crystal & case & theory & remark & transition level above valence band of β-Ga2O3 (+6/+4) [eV] \\
\hline
C on O's site near the interface of amorphous Al2O3 on β-Ga2O3(-201) & interface 1, 0.8 Å deep in β-Ga2O3 & TASK & one site in one model; the defect moves or rebonds away from this site; includes a wider rearrangement of the stack; the same calculation in HSE06 missed its lab check & 1.58 \\